Calculated properties

bare InP(110), surface In atom (bonded to 3 P, and to F of the adsorbate; 0.4 Å below the adsorbate-free surface's top heavy atom; one of 2 alike) beside reacted SF6 (split into F3S (with no bond to the surface), 2 × F (on In) and F (on P)), coverage 0.68 per nm²
functional: r2SCAN ΔSCF on r2SCAN+rVV10 geometries
remark: its lab check passed, but had no case like this; other products may be lower
core-level In 3d5/2 binding-energy shift (relative to the substrate's own line): 0.20 eV
initial-state part of the In 3d5/2 shift (relative to the substrate's own line): -0.12 eV
final-state (screening) part of the In 3d5/2 shift (relative to the substrate's own line): 0.32 eV

alpha-quartz silica, Zr–Hf complex (ZrSi–HfSi), charge +1, spin 1/2, about C1 symmetry, nucleus: O with 1 Si at 1.62 Å and 1 Zr at 1.90 Å, 2.52 Å from the atom with the most spin
functional: DD-PBE0 on HSE06 geometries
isotropic ¹⁷O hyperfine coupling a: -7.55 MHz
axial ¹⁷O hyperfine coupling b (A∥ = a + 2b): -6.00 MHz
quadrupole coupling eQVzz/h of ¹⁷O: -2.84 MHz
net spin on the atom (in its Voronoi cell): 0.029 electrons

Si–Co–Si-terminated CoSi2(111) dosed from the pristine state to 3.6 adsorbed S per nm², cell area 1.10 nm²
functional: r2SCAN+rVV10
remark: a rebuilt layer, which a real surface needn't reach
mean Bader charge before the modification (surface Si bonded to 1 S of the added atoms): 0.41 e
mean Bader charge after the modification (surface Si bonded to 1 S of the added atoms): 1.00 e
mean length of the intact back bonds to Co before the modification (surface Si bonded to 1 S of the added atoms): 2.264 Å
mean length of the intact back bonds to Co after the modification (surface Si bonded to 1 S of the added atoms): 2.295 Å

coherent, periodic (110) multilayer of perovskite-phase BaTiO3 and BaSnO3, 2 and 2 cation planes in turn, stress-free, space group Pma2, pseudocubic axes a ≤ b
functional: r2SCAN+rVV10
remark: not checked against measurements
lattice constant a: 4.040 Å
lattice constant b: 4.040 Å
lattice constant c: 4.114 Å
volume per formula unit: 67.15 Å³
mean bond angle at the anions that join octahedra: 176.5 degrees

wurtzite aluminum nitride, Zr–Hf complex (ZrAl–HfAl), net charge 0, S = 1 spin state, roughly Cs-symmetric
functional: r2SCAN on HSE06 geometries
remark: the ground state is unsure
net spin on all the Al atoms: 0.27 electrons
net spin on all the Hf atoms: 0.47 electrons
net spin on all the N atoms: 0.51 electrons
net spin on all the Zr atoms: 0.75 electrons

adsorbed CH3CHCH2 → adsorbed CH3CCH2 + adsorbed H on θ-CuAl2(101) with Al/Cu termination
functional: optB88-vdW//rev-vdW-DF2
remark: not checked against measurements
reaction energy (each species adsorbed separately): -0.08 eV

Ni 5-mer on Si(111) with a complete CH3 termination of one CH3 on every top Si atom
functional: r2SCAN+rVV10
remark: this method missed its lab check; reactions weren't searched for, so a lower one may exist
energy of a form that breaks surface bonds, relative to the lowest intact form: 0.21 eV

Ir(111) with no preadsorbed species, band of the C-H stretch of CH bonded to two C and Ru (5 modes per cell) at the reacting site after the step RuCp2 → Ru(C5H5)* + C5H5*, simulation cell of 1.0 nm²
functional: r2SCAN+rVV10
remark: such values missed their lab check in r2SCAN+rVV10; the product may have lower forms
harmonic wavenumber of the band's lowest mode: 3209 cm-1
harmonic wavenumber of the band's highest mode: 3238 cm-1

amorphous In-Ga-Zn-O (In:Ga:Zn = 5:1:3), Ga atom (bonded to 4 O; 3.34 Å from the defect) at an O vacancy (charge +2; the missing O was bonded to 2 In and 1 Ga; nearest metals In at 1.4 Å, In at 2.5 Å, Zn at 2.9 Å, Ga at 3.0 Å and Zn at 3.3 Å)
functional: LAK on r2SCAN geometries
remark: such values missed their lab check; a learned potential made the glass; includes a lasting rearrangement of the glass; the sign means little, as η is near 1
quadrupole coupling C_Q of ⁷¹Ga: -17.4 MHz

reaction MoO2Cl2(g) + 5 SiH2I2(g) → MoSi2(s) + SiCl2(g) + 2 SiO(g) + 5/2 H2(g) + 5 HI(g) + 5 I(g)
functional: CCSD(T) with measured sublimation enthalpies and rev-vdW-DF2's formation energy of the solid
reaction enthalpy at 298 K: 11.82 eV

the aqueous cleavage of the Si-Si bond of Si(SiH3)F2-SiH3 (a cluster model of silicon) by water, 1 further explicit water, in pure water, direct path with no adduct
functional: ωB97M-V/C-PCM//B3LYP-D4
remark: this method missed its lab check; the change with temperature is unreliable
log10 of the Eyring rate per bond in s⁻¹ (80 °C, in pure water): -6.1
log10 of the Eyring rate per bond in s⁻¹ (160 °C, in pure water): -3.9

(001)-oriented polar orthorhombic Hf0.5Zr0.5O2 (space group Pca2_1) between short-circuited (110)-oriented tungsten electrodes, 8 cation planes thick, ordered alloy, bcc W strained to fit the film, abrupt single-domain model, polarization counted from cubic fluorite, with Zr in place of all the outermost cations at its top interface, polarized away from the top interface
functional: r2SCAN+rVV10
remark: the same calculation in HSE06 missed its lab check
electron barrier (interface that the polarization points away from): 1.60 eV
electron barrier (interface that the polarization points toward): 2.04 eV
hole barrier (interface that the polarization points away from): 3.02 eV
hole barrier (interface that the polarization points toward): 2.57 eV

amorphous oxide of In and Zn in the atomic ratio 1:3, O atom (bonded to 3 Zn; 3.10 Å from the defect) at an O vacancy with one H 3.4 Å away (charge -1; as H on metal; the missing O was bonded to 4 Zn; the metals nearest to the vacant site are In at 1.8 Å, Zn at 1.9 Å, Zn at 1.9 Å, Zn at 2.7 Å and Zn at 3.1 Å)
functional: DFT (r2SCAN)
remark: not checked against measurements; a learned potential made the glass; it may ionize in a larger cell; metals trap two of the electrons, and in HSE06 such forms are almost never as stable as charge +1; without the cell's charged background, about 0.2 eV higher per unit of positive charge; with the core hole its sign may differ
initial-state O 1s binding-energy shift (relative to its element's mean in the defect-free film): -0.05 eV
initial-state O 1s binding-energy shift (relative to the same atom without the defect): 0.20 eV

monoclinic zirconia, Si–Al complex (SiZr–AlZr), charge 0, spin 1/2, about C1 symmetry, nucleus: O with 1 Si at 1.66 Å and 2 Zr at 2.21 to 2.78 Å, 2.12 Å from the atom with the most spin
functional: hybrid DFT (HSE06)
remark: a lower, rearranged state exists
isotropic ¹⁷O hyperfine coupling a: -73.5 MHz
axial ¹⁷O hyperfine coupling b (A∥ = a + 2b): -62.6 MHz
quadrupole coupling eQVzz/h of ¹⁷O: 5.72 MHz
field-gradient asymmetry η: 0.43
net spin on the atom (in its Voronoi cell): 0.374 electrons
net s spin on the atom (in its PAW sphere): 0.011 electrons

monoclinic HfO2 (P21/c), Nb on Hf's site next to a vacancy of O, charge 0, spin 1/2, on the O site with 4 Hf at a mean 2.20 Å, about C1 symmetry, nucleus: Nb with 6 O at 2.04 to 2.24 Å, part of the defect and with the most spin
functional: r2SCAN on HSE06 geometries
remark: not checked against measurements
quadrupole coupling eQVzz/h of ⁹³Nb: -83.3 MHz

Zn2SnO4 (P4122) with In on 6.25% of the Zn sites (1.5×10²¹ cm⁻³), periodic array of neutral dopants, site beside 6 O, at the undoped r2SCAN lattice, site symmetry 2, no spin-orbit coupling
functional: HSE06 on r2SCAN geometries
remark: not checked against measurements; another form is close in energy, and other methods may prefer it
Fermi level above the conduction band edge (undoped host with as many electrons in jellium): 1.439 eV